Calculated properties

- gas-phase reaction Si(NHEt)(NMe2)3 → SiH(NMe2)3 + HN=CHMe: transition-state theory on ωB97M-V//PBE0-D3(BJ) (remark: not checked against measurements) log10 of the HPL rate constant k∞ in s⁻¹ at 200 °C -23.0, log10 of the HPL rate constant k∞ in s⁻¹ at 300 °C -16.7, log10 of the HPL rate constant k∞ in s⁻¹ at 400 °C -12.3
- gas-phase reaction GeH3(NEtMe) → GeH2 + HNEtMe: transition-state theory on CCSD(T)//PBE0-D3(BJ) (remark: not checked against measurements) log10 of the HPL rate constant k∞ in s⁻¹ at 200 °C -10.6, log10 of the HPL rate constant k∞ in s⁻¹ at 300 °C -6.4, log10 of the HPL rate constant k∞ in s⁻¹ at 400 °C -3.4
- gas-phase reaction AlH2Me → AlH + CH4: transition-state theory on r²SCAN-D4//PBE0-D3(BJ) (remark: not checked against measurements) log10 of the HPL rate constant k∞ in s⁻¹ at 200 °C -18.0, log10 of the HPL rate constant k∞ in s⁻¹ at 300 °C -12.4, log10 of the HPL rate constant k∞ in s⁻¹ at 400 °C -8.4
- gas-phase reaction Sc(iBu)3 → ScH(iBu)2 + Me2C=CH2: transition-state theory on ωB97M(2)//PBE0-D3(BJ) (remark: not checked against measurements; the saddle lies below the separated products) log10 of the HPL rate constant k∞ in s⁻¹ at 200 °C 5.2, log10 of the HPL rate constant k∞ in s⁻¹ at 300 °C 6.6, log10 of the HPL rate constant k∞ in s⁻¹ at 400 °C 7.6
- gas-phase reaction SiMe3(NiPr2) → SiMe3(NHiPr) + propene: transition-state theory on PBE0-D3(BJ) (remark: not checked against measurements) log10 of the HPL rate constant k∞ in s⁻¹ at 200 °C -17.4, log10 of the HPL rate constant k∞ in s⁻¹ at 300 °C -12.1, log10 of the HPL rate constant k∞ in s⁻¹ at 400 °C -8.3
- gas-phase reaction Se(NiPr2)2 → SeH(NiPr2) + iPrN=CMe2: transition-state theory on r²SCAN-D4//PBE0-D3(BJ) (remark: not checked against measurements) log10 of the HPL rate constant k∞ in s⁻¹ at 200 °C -0.8, log10 of the HPL rate constant k∞ in s⁻¹ at 300 °C 1.7, log10 of the HPL rate constant k∞ in s⁻¹ at 400 °C 3.4
- gas-phase reaction ZnCl(OEt) → ZnHCl + MeCHO: transition-state theory on PBE0-D3(BJ) (remark: not checked against measurements) log10 of the HPL rate constant k∞ in s⁻¹ at 200 °C -2.7, log10 of the HPL rate constant k∞ in s⁻¹ at 300 °C 0.1, log10 of the HPL rate constant k∞ in s⁻¹ at 400 °C 2.1
- gas-phase reaction Sc(tBu)3 → ScH(tBu)2 + Me2C=CH2: transition-state theory on ωB97M-V//PBE0-D3(BJ) (remark: not checked against measurements; the saddle lies below the separated products) log10 of the HPL rate constant k∞ in s⁻¹ at 200 °C 5.3, log10 of the HPL rate constant k∞ in s⁻¹ at 300 °C 6.7, log10 of the HPL rate constant k∞ in s⁻¹ at 400 °C 7.7
- gas-phase reaction GeMe3(nPr) → GeHMe3 + propene: transition-state theory on PBE0-D3(BJ) (remark: not checked against measurements) log10 of the HPL rate constant k∞ in s⁻¹ at 200 °C -27.3, log10 of the HPL rate constant k∞ in s⁻¹ at 300 °C -20.1, log10 of the HPL rate constant k∞ in s⁻¹ at 400 °C -15.1
- the gas-phase reaction InCl2(O2CH) → InHCl2 + CO2: transition-state theory on CCSD(T)//PBE0-D3(BJ) (remark: not checked against measurements) log10 of the HPL rate constant k∞ in s⁻¹ at 200 °C -4.8, log10 of the HPL rate constant k∞ in s⁻¹ at 300 °C -1.6, log10 of the HPL rate constant k∞ in s⁻¹ at 400 °C 0.7
- the gas-phase reaction InH2(NEtMe) → InH + HNEtMe: transition-state theory on ωB97M(2)//PBE0-D3(BJ) (remark: not checked against measurements) log10 of the HPL rate constant k∞ in s⁻¹ at 200 °C -8.8, log10 of the HPL rate constant k∞ in s⁻¹ at 300 °C -4.9, log10 of the HPL rate constant k∞ in s⁻¹ at 400 °C -2.2
- gas-phase reaction MoHCl3(NCMe)2 → MoCl2(NCMe)2 + HCl, NCMe: acetonitrile: transition-state theory on CCSD(T)//PBE0-D3(BJ) (remark: not checked against measurements; the products need a change of spin) log10 of the HPL rate constant k∞ in s⁻¹ at 200 °C -2.5, log10 of the HPL rate constant k∞ in s⁻¹ at 300 °C 0.4, log10 of the HPL rate constant k∞ in s⁻¹ at 400 °C 2.4
- gas-phase reaction Ta(iBu)F4 → TaHF4 + Me2C=CH2: transition-state theory on CCSD(T)//PBE0-D3(BJ) (remark: not checked against measurements; the saddle lies below the separated products) log10 of the HPL rate constant k∞ in s⁻¹ at 200 °C -0.7, log10 of the HPL rate constant k∞ in s⁻¹ at 300 °C 1.6, log10 of the HPL rate constant k∞ in s⁻¹ at 400 °C 3.3
- the gas-phase reaction Mg(NMe2)2 → MgH(NMe2) + MeN=CH2: transition-state theory on ωB97M-V//PBE0-D3(BJ) (remark: not checked against measurements; the saddle lies below the separated products) log10 of the HPL rate constant k∞ in s⁻¹ at 200 °C -0.1, log10 of the HPL rate constant k∞ in s⁻¹ at 300 °C 2.4, log10 of the HPL rate constant k∞ in s⁻¹ at 400 °C 4.1
- gas-phase reaction SbH2(NiPr2) → SbH3 + iPrN=CMe2: transition-state theory on ωB97M-V//PBE0-D3(BJ) (remark: not checked against measurements) log10 of the HPL rate constant k∞ in s⁻¹ at 200 °C -15.7, log10 of the HPL rate constant k∞ in s⁻¹ at 300 °C -10.6, log10 of the HPL rate constant k∞ in s⁻¹ at 400 °C -7.0
- the gas-phase reaction Ti(NiPr2)(OMe)3 → Ti(NHiPr)(OMe)3 + propene: transition-state theory on ωB97M-V//PBE0-D3(BJ) (remark: not checked against measurements) log10 of the HPL rate constant k∞ in s⁻¹ at 200 °C -18.7, log10 of the HPL rate constant k∞ in s⁻¹ at 300 °C -13.1, log10 of the HPL rate constant k∞ in s⁻¹ at 400 °C -9.2
- gas-phase reaction ZnH(iPr) → ZnH2 + propene: transition-state theory on ωB97M(2)//PBE0-D3(BJ) (remark: not checked against measurements) log10 of the HPL rate constant k∞ in s⁻¹ at 200 °C -7.5, log10 of the HPL rate constant k∞ in s⁻¹ at 300 °C -3.8, log10 of the HPL rate constant k∞ in s⁻¹ at 400 °C -1.3
- the gas-phase reaction SiMe3(O2CH) → SiHMe3 + CO2: transition-state theory on ωB97M(2)//PBE0-D3(BJ) (remark: not checked against measurements) log10 of the HPL rate constant k∞ in s⁻¹ at 200 °C -13.4, log10 of the HPL rate constant k∞ in s⁻¹ at 300 °C -8.8, log10 of the HPL rate constant k∞ in s⁻¹ at 400 °C -5.5
- gas-phase reaction NbHF4 → NbF3 + HF: transition-state theory on ωB97M-V//PBE0-D3(BJ) (remark: not checked against measurements; the products need a change of spin) log10 of the HPL rate constant k∞ in s⁻¹ at 200 °C -10.6, log10 of the HPL rate constant k∞ in s⁻¹ at 300 °C -6.3, log10 of the HPL rate constant k∞ in s⁻¹ at 400 °C -3.3
- the gas-phase reaction IrHBr2 → IrBr + HBr: transition-state theory on ωB97M(2)//PBE0-D3(BJ) (remark: not checked against measurements; the saddle lies below the separated products; spin-orbit coupling is treated only roughly) log10 of the HPL rate constant k∞ in s⁻¹ at 200 °C -12.4, log10 of the HPL rate constant k∞ in s⁻¹ at 300 °C -7.4, log10 of the HPL rate constant k∞ in s⁻¹ at 400 °C -3.9
- gas-phase reaction TiCp2Et2 → TiCp2HEt + C2H4: transition-state theory on r²SCAN-D4//PBE0-D3(BJ) (remark: not checked against measurements) log10 of the HPL rate constant k∞ in s⁻¹ at 200 °C -1.6, log10 of the HPL rate constant k∞ in s⁻¹ at 300 °C 0.9, log10 of the HPL rate constant k∞ in s⁻¹ at 400 °C 2.7
- the gas-phase reaction AlCl2(OiPr) → AlCl2(OH) + propene: transition-state theory on CCSD(T)//PBE0-D3(BJ) (remark: not checked against measurements) log10 of the HPL rate constant k∞ in s⁻¹ at 200 °C -14.3, log10 of the HPL rate constant k∞ in s⁻¹ at 300 °C -9.3, log10 of the HPL rate constant k∞ in s⁻¹ at 400 °C -5.8
- gas-phase reaction ZrCl3(OEt) → ZrCl3(OH) + C2H4: transition-state theory on CCSD(T)//PBE0-D3(BJ) (remark: not checked against measurements) log10 of the HPL rate constant k∞ in s⁻¹ at 200 °C -14.9, log10 of the HPL rate constant k∞ in s⁻¹ at 300 °C -9.9, log10 of the HPL rate constant k∞ in s⁻¹ at 400 °C -6.3
- gas-phase reaction Hf(NEt2)(OMe)3 → HfH(OMe)3 + EtN=CHMe: transition-state theory on PBE0-D3(BJ) (remark: not checked against measurements; the saddle lies below the separated products) log10 of the HPL rate constant k∞ in s⁻¹ at 200 °C -5.8, log10 of the HPL rate constant k∞ in s⁻¹ at 300 °C -2.6, log10 of the HPL rate constant k∞ in s⁻¹ at 400 °C -0.2